First-principles data

[transition-state theory on r2SCAN+rVV10] β-Si3N4(0001) with 6.0 OH/nm² and 6.0 NH/nm², bis(ethylcyclopentadienyl)ruthenium adsorbed on a full inhibitor layer of bis(dimethylamino)dimethylsilane (bound by SiMe2(NMe2)2 + H* → SiC4H12N* + C2H7N; 2.0 per nm²), 1.50 nm² supercell, gas pressure 10 Pa (remark: not checked against measurements; the slab has a lower form; with estimated vibrations): log10 of the equilibrium fractional coverage by the intact molecule, ignoring reactions (250 °C) = -9.5
[transition-state theory on r2SCAN+rVV10] clean (100)-oriented TiN surface, tetrakis(dimethylamido)hafnium adsorbed on a full inhibitor layer of bis(dimethylamino)dimethylsilane (bound by SiMe2(NMe2)2 → SiC4H12N* + C2H6N*; 1.1 per nm²), less one molecule per cell,, 1.78 nm² supercell, gas pressure 10 Pa (remark: not checked against measurements; with estimated vibrations): log10 of the equilibrium fractional coverage by the intact molecule, ignoring reactions (250 °C) = 0.0
[transition-state theory on optB88-vdW//r2SCAN+rVV10] bare W(110), (diisopropylamino)silane adsorbed on a full inhibitor layer of aniline (bound by aniline → C6H6N* + ½ H2; 2.0 per nm²), less one molecule per cell,, 1.48 nm² cell, gas at 10 Pa (remark: not checked against measurements; with estimated vibrations): log10 of the equilibrium fractional coverage by the intact molecule, ignoring reactions (250 °C) = 0.0
[transition-state theory on rev-vdW-DF2//r2SCAN+rVV10] non-crystalline SiO2 with 4.1 surface OH groups per square nanometer, MoCl5 adsorbed on a full inhibitor layer of pivalic acid (bound by tBuCOOH + OH* → C5H9O2* + H2O; 2.8 per nm²), 1.45 nm² supercell, gas pressure 10 Pa (remark: not checked against measurements; one patch of a glass that a learned potential made; the slab has a lower form; with estimated vibrations): log10 of the equilibrium fractional coverage by the intact molecule, ignoring reactions (400 °C) = -8.3
[transition-state theory on r2SCAN+rVV10] bare (0001) face of ruthenium, tricarbonyl(trimethylenemethane)ruthenium adsorbed on a full inhibitor layer of N,N-dimethylaniline (bound by PhNMe2 → C8H10N* + ½ H2; 1.9 per nm²), 1.57 nm² supercell, gas pressure 10 Pa (remark: not checked against measurements; with estimated vibrations): log10 of the equilibrium fractional coverage by the intact molecule, ignoring reactions (250 °C) = -8.6
[transition-state theory on rev-vdW-DF2//r2SCAN+rVV10] bare (110) face of molybdenum, MoCl5 adsorbed on a full inhibitor layer of trimethoxy(propyl)silane (bound by Si(nPr)(OMe)3 → SiC5H13O2* + CH2O* + ½ H2; 2.0 per nm²), less one molecule per cell,, 1.54 nm² supercell, gas pressure 10 Pa (remark: not checked against measurements; its electronic state is in doubt; with estimated vibrations): log10 of the equilibrium fractional coverage by the intact molecule, ignoring reactions (400 °C) = 0.0
[transition-state theory on optB88-vdW//r2SCAN+rVV10] bare Cu(111), p-toluidine adsorbed, 0.88 nm² cell, gas at 10 Pa (remark: not checked against measurements): log10 of the equilibrium fractional coverage by the intact molecule, ignoring reactions (250 °C) = -3.8